Lu3Os3Ga8Sb (space group Pm-3m) by r2SCAN -> formation energy -0.54 eV per atom
akermanite MgCa$_{2}$Si$_{2}$O$_{7}$ by r2SCAN -> formation energy -3.22 eV per atom; vs lab value: formation enthalpy -3865.6 kJ/mol (akermanite, 298 K, calorimetry)
CuV2O6 (space group P-1) by HSEsol -> formation energy -2.06 eV per atom
Y2Ni2Hg (space group Cmmm) by r2SCAN -> formation energy -0.49 eV per atom